Calculated properties

Task: estimate the PBEsol result for CsRb2TcO4 (I-42m).
Answer: lowest optical phonon at the zone centre (negative if imaginary) 44.57 cm⁻¹

Q: What does PET-OMat-S (machine-learned potential) give for Rh₂CoSi (I4/mmm)?
A: The lowest optical phonon at the zone centre (negative if imaginary) is 112.6 cm⁻¹.

Task: estimate the DD-r2SCANH result for BaNiF6 (R-3m).
Answer: calculated smallest direct gap 5.855 eV

Q: What does rVV10 give for ZrNi₂Si₂ (I4/mmm) (under biaxial strain of -1% in the (001) plane)?
A: The calculated band gap is 0.00 eV.

Task: estimate the r2SCAN result for BaO (Pm3̄m) (at the lattice parameters of SrO) (remark: doubtful).
Answer: calculated smallest direct gap 2.066 eV
In the lab, unstrained BaO (NaCl type, Fm-3m) shows a smallest direct gap of 3.98 eV (single crystal, 2 K, direct gap at X point).

Task: estimate the r2SCAN result for Cd₃Sn₂Se₂Te₃ (C2/m) (remark: without LO-TO splitting).
Answer: top optical phonon 162 cm-1

Task: estimate the PBEsol result for delafossite InAgO₂ (+3.38% shear deformation between [11̄00] and [112̄0]).
Answer: energy relative to the unstrained cell 2.625 meV/atom and shear stress 1.655 GPa

Q: What does LDA give for ScInS₂ (R3m)?
A: The energy of formation is -1.43 eV/atom.

Q: What does PBEsol give for HgAs₂ (Pna2₁) (at the lattice parameters of ZnAs₂)?
A: The calculated band gap is 0.64 eV.

Q: What does PBEsol give for chalcopyrite ZnSiAs₂ (remark: doubtful)?
A: The mean electron mass is 0.34 m_e.

Q: What does vdW-DF-C09 give for Zr3PtS6Se2 (P3m1)?
A: The mean electron mass is 0.57 m_e.

Q: What does PBEsol give for Re3Fe3Ga2 (Pmmm) (on the lattice of Mn3Fe3Ga2)?
A: The reflectance at 589 nm is 66.44 %, the refractive index at 589 nm is 3.319, the extinction coefficient at 589 nm is 4.573, the refractive index at 193 nm is 1.696 and the extinction coefficient at 193 nm is 2.228.

Task: estimate the LDA result for TaPd (Pm3̄m).
Answer: energy of formation -0.04 eV/atom

Task: estimate the PBEsol+D3(BJ) result for Sn (Pm-3m) (remark: doubtful).
Answer: mean Fermi velocity 13.54 10⁵ m/s, elastic constant C11 156.5 GPa and elastic constant C12 13.05 GPa

Q: What does SCAN+rVV10 give for VMo2Se2Te4 (P3m1)?
A: The net moment is 0.12 μB/atom.

Task: estimate the HSE06 result for Nb₅C₄N (R3̄m).
Answer: density of states within about 0.2 eV of the Fermi level 0.350 states/eV per atom